- hydroxylated α-cristobalite SiO₂(101) (single silanols, 4.9 OH/nm²), band of the O-H stretch of OH bonded to Si (one mode per cell) at the reacting site after the step O-H* + SiMe3(NMe2) → O-SiMe3* + HNMe2, A_cell = 1.6 nm²: rev-vdW-DF2 (remark: such values missed their lab check in r2SCAN+rVV10; the product may have lower forms) harmonic vibrational frequency 3687 cm⁻¹
- bare a-InGaZnO₄, band of the rock of CH3 bonded to Al (mixed with the Zn-O stretch of O bonded to Al and three Zn; Al-C stretch of CH3 bonded to Al; the 4th highest in wavenumber of 4 such; one mode per cell) at the reacting site before the step AlMe2* → AlMe* + Me* (earlier: AlMe3 monomer dissociates at its bond to Me), A_cell = 1.2 nm²: GGA-PBEsol (remark: such values missed their lab check in r2SCAN+rVV10; one small patch, and a learned potential made the glass) harmonic vibrational frequency 560 cm⁻¹
- otherwise H-saturated Si(110) surface, band of the Si-H stretch of SiH2 bonded to Cl and Ge (the higher in wavenumber of 2 such; one mode per cell) at the reacting site after the step SiH2Cl2(g) → SiH2Cl* + Cl* (at two bonded surface atoms (bare Si and bare Ge)), A_cell = 1.3 nm²: GGA-PBEsol (remark: the product may have lower forms) harmonic vibrational frequency 2169 cm⁻¹
- wurtzite GaN (P63mc), B on Ga's site next to a vacancy of N, charge +1, C3v symmetry, local vibrational mode: the 2nd highest of 5, mostly of atoms other than the defect's B: HSE06 at r²SCAN's lattice harmonic frequency 812 cm⁻¹
- β-Si₃N₄(0001) with NH₂ and NH coverages of 6.0 and 6.0 nm⁻², band of the scissor of CH2 bonded to C and N (mixed with the antisymmetric deformation of CH3 bonded to C; the lower in wavenumber of 2 such; one mode per cell) at the reacting site before the step N-Hf(NH2)(NEtMe)2* + NH3 → N-Hf(NH2)2(NEtMe)* + HNEtMe (earlier: Hf(NEtMe)4 binds at N-H and loses NEtMe as HNEtMe, then NH3 replaces the grafted group's NEtMe with NH2, releasing HNEtMe), A_cell = 1.5 nm²: GGA-PBEsol (remark: such values missed their lab check in r2SCAN+rVV10) harmonic vibrational frequency 1396 cm⁻¹